First-principles data

With r²SCAN ΔSCF, we obtain for Bi on Ge's site next to Sn on Ge's site in diamond-cubic Ge [Fd-3m] (at the measured lattice, charge +1, atom: Bi with 3 Ge at 2.67 to 2.68 Å and 1 Sn at 2.81 Å, part of the defect) (remark: such values missed their lab check, which had only other elements; one k-point can split like atoms by about 0.3 eV; the frozen core may make Bi's shifts too large) a ΔE_B(Bi 4f) relative to Bi_Ge (q = +1) of -0.09 eV, an initial-state contribution to the Bi 4f core-level shift relative to substitutional Bi on the Ge site in charge state +1 of -0.09 eV and a final-state contribution to the Bi 4f core-level shift relative to Bi on the Ge site in charge state +1 of 0.00 eV.
With r²SCAN ΔSCF, we obtain for the Bi–Te complex (Bi_Si–Te_Si) in silicon (charge +1, atom: Bi with 3 Si at 2.63 Å and 1 Te at 3.23 Å, part of the defect) (remark: such values missed their lab check, which had only other elements; one k-point can split like atoms by about 0.3 eV; the frozen core may make Bi's shifts too large) a ΔE_B(Bi 4f) relative to Bi_Si (q = +1) of -0.74 eV, an initial-state contribution to the Bi 4f core-level shift relative to substitutional Bi on the Si site in charge state +1 of -0.71 eV and a final-state contribution to the Bi 4f core-level shift relative to Bi on the Si site in charge state +1 of -0.03 eV.